First-principles data

β-Ge3N4 in P63/m by HSE06@PBE => theoretical widest gap near the Fermi level 3.289 eV, theoretical gap between filled and empty levels 3.289 eV
TlGaSeTe in P4/mbm by PW91 => theoretical band gap 0.64 eV
PdZn3 in P-6m2, neutral Zn vacancy (next to 12 Zn), 36-atom cell by r2SCAN => density of states within about 0.4 eV of the Fermi level 0.323 states/eV per atom
In2GaPSb2(010) in Imm2, t_film = 13.3 Å by PBE => work function 4.44 eV
SnPbGe2Si2 in Cm by MACE-MPA-0 (machine-learned potential) => energy of formation 0.18 eV per atom
hafnium tin oxide (HfSn3O8) in Pmmm, P substituting for O (site 3 of 4), on 1 of 16 sublattice sites by PBE => lattice constant a 3.250 Å, lattice constant b 6.890 Å, lattice constant c 7.152 Å, mean distance from the doped site to its 3 nearest neighbours 2.420 Å, change in volume per atom 5.456 %
table salt (NaCl), (110) surface slab, with a thickness of about 8 Å by HSE06@PBE => electron affinity 1.80 eV
CdMgCl4 in C2/m, sheet, 5 layers by PET-OMAD-S+D3(BJ) (machine-learned potential) => cleavage energy 0.29 J/m²
elpasolite dipotassium sodium hexafluoroaluminate, neutral Al vacancy defect, 40-site supercell, all Δμ = 0 relative to the elemental phases by PBE+D3 (remark: doubtful: it includes the strain energy of another functional's geometry) => defect formation energy 16.87 eV
Ni2PI(010) in Cm, t_film = 7.4 Å by PBE => work function 5.03 eV
BaS, (110) film, about 11 Å thick, with Pb for the outermost Ba by PW91 => electron affinity 4.64 eV
aluminum (Al), (110)-oriented surface, t_film = 11.4 Å by vdW-DF-cx => density of states within about 0.2 eV of the Fermi level 0.464 states/eV per atom
zirconium tin platinum sulfide (Zr2SnPtS8) in C2/m by LDA => hole mass (harmonic mean over directions) 0.635 m_e
magnesium sulphide (MgS) in P6_3mc, (10-10)-oriented surface, t_film = 6.9 Å by LDA => electron affinity 3.39 eV
BiSbTe3, neutral Bi-on-Sb antisite in a sheet, 20 atoms per supercell by PBE => ionization potential 5.24 eV
zirconium tantalum carbide (Zr3TaC4) in Pm-3m by PBE => density of states within about 0.4 eV of the Fermi level 0.217 states/eV per atom